Calculations on CsLiTeBr6 (P312) with HSE yield a volume of 39.9 Å³ per atom.